First-principles data

Task: estimate the r²SCAN+rVV10 result for GaAl3N3Sb (space group P3m1).
Answer: formation enthalpy -1.05 eV atom⁻¹

Task: estimate the Stillinger-Weber (force field) result for Cd3Hg3S2Se4 (space group P1).
Answer: bulk modulus B0 56 GPa

Task: estimate the vdW-DF-cx result for the (110) surface of Mo2RhNi (space group Pmmm) (d_slab = 6.6 Å).
Answer: electron work function 4.80 eV

Q: What does rMS-RPBEl give for Ga_Cd (next to 4 Te) in Cd4STe3 (space group Pmm2) (1 out of 16) (remark: doubtful: it includes the strain energy of another functional's geometry)?
A: The substitutional energy is 0.89 eV.

Task: estimate the HSE result for the (010) surface of Ti3Ir2CuGaAl2 (space group Amm2) (d_slab = 6.2 Å).
Answer: theoretical VBM–CBM gap 0.00 eV

Q: What does SevenNet-0 (machine-learned potential) give for Fe4SeS5 (space group C2) (remark: doubtful: it relaxed to a cell whose proportions differ from the given one's by over 8%)?
A: The VRH shear modulus G is 41.52 GPa, the aggregate Young's modulus Y (VRH) is 108.1 GPa, the highest Gamma-point phonon wavenumber of the calculated cell is 365.6 cm-1, the enthalpy of mixing ΔH_mix from the R-3c end members Fe2Se3 and Fe2S3 is 1.379 meV atom⁻¹, the polycrystalline Poisson's ratio ν (Hill average) is 0.302 and the polycrystalline longitudinal elastic wave velocity vl is 5.241 km/s.

Q: What does PET-OMat-S (machine-learned potential) give for the (100) surface of Ag4Cu3 (space group I4mm) (7.1 Å film)?
A: The surface energy γ is 1.06 J m⁻².

Q: What does r²SCAN give for O_i^{0} in Y6In2O (space group Fm-3m) (36-atom host supercell)?
A: The N(E) within ~0.4 eV of EF is 0.807 states/eV per atom.

Q: What does HSE give for Hf_Pd^{0} in HfPdSi (space group Pnma) (24-site supercell, all Δμ = 0 relative to the elemental phases) (remark: doubtful: it includes the strain energy of another functional's geometry)?
A: The defect formation enthalpy ΔHf is 2.26 eV.

Q: What does HSE give for Pb_Ga (next to 3 N) in Ga4N3As (space group Cm) (1 out of 16)?
A: The N(E) within ~0.4 eV of EF is 0.066 states/eV per atom.

Q: What does optB86b-vdW give for the (11-20) surface of SrNiSi2 (space group R3m) (d_slab = 9.7 Å) (remark: doubtful)?
A: The N(E) within ~0.2 eV of EF is 0.500 states/eV per atom.

Task: estimate the PBEsol+SOC result for K substituting for Sr (next to 4 Rh and 4 Si) in Sr2Rh2GeSi (space group P4mm) (1 in 8).
Answer: N(E) within ~0.4 eV of EF 0.530 states/eV per atom

Q: What does GGA-PBEsol give for V_Ge^{0} in Rh2CuGe (space group Fm-3m) (32-site supercell, all Δμ = 0 relative to the elemental phases) (remark: doubtful)?
A: The defect formation enthalpy ΔHf is 3.74 eV.

Q: What does GGA-PBEsol give for Sr2AgO2Br (space group R-3m)?
A: The V/N is 22.5 Å³/atom.

Q: What does PET-OMAD-S (machine-learned potential) give for TiCuSb (space group I4/mmm)?
A: The lowest optical phonon frequency at Γ (imaginary shown as negative) is 77.44 cm-1.

Q: What does PET-OMat-S (machine-learned potential) give for V_Zr^{0} (site 1 of 5) in ScZr12Al3 (space group P4/mmm) (32-site supercell, all Δμ = 0 relative to the elemental phases)?
A: The defect formation enthalpy ΔHf is 1.96 eV.